With r²SCAN ΔSCF on r²SCAN+rVV10 geometries, we obtain for a surface C atom (bonded to 3 H, and to C of the adsorbate; 1.8 Å above the adsorbate-free surface's top heavy atom) beside reacted 3-hexyne (turned into C7H13 (with CH3 from the slab, on Si)) on α-cristobalite SiO2(101) with 2.4 OSiMe3 and 2.4 OH per nm² (coverage 0.61 per nm²) (remark: its lab check passed, but had no case like this; one of several forms of this termination; other products may be lower) a core-level C 1s binding energy (from the vacuum level of the adsorbate-free surface, calibrated to one measured line) of 289.58 eV.
With PBEsol ΔSCF on r²SCAN+rVV10 geometries, we obtain for a C atom (in C2H6Al; bonded to 3 H and Al, and to Al of the surface) of reacted AlMe3 (split into C2H6Al (on Al and O) and CH3 (on Al)) on clean surface of Al<sub>2</sub>O<sub>3</sub> in the amorphous phase (adsorption density 0.90 nm⁻²) (remark: its lab check passed, but had no case like this; one small patch, and a learned potential made the glass; other products may be lower) a core-level C 1s binding energy (from the vacuum level of the adsorbate-free surface, calibrated to one measured line) of 290.62 eV.
With PBEsol ΔSCF on r²SCAN+rVV10 geometries, we obtain for a C atom (bonded to 3 H and F) of intact adsorbed CH3F on adsorbate-free Ru (0001) facet (adsorption density 0.99 nm⁻²) (remark: its lab check passed, but had no case like this) a core-level C 1s binding energy (from the Fermi level, calibrated to one measured line) of 286.47 eV.
With PBEsol ΔSCF on r²SCAN+rVV10 geometries, we obtain for a C atom (bonded to H, 2 C and Mg; C-C 1.39 to 1.44 Å, C-Mg 2.40 Å) of intact adsorbed MgCp2 on Mo(110) with half a monolayer of O adsorbed at three-fold hollows in a (2×1) pattern (adsorption density 0.89 nm⁻²) (remark: its lab check passed, but had no case like this; partly dissociated, with a bond stretched by over 18%) a core-level C 1s binding energy (from the Fermi level, calibrated to one measured line) of 283.99 eV.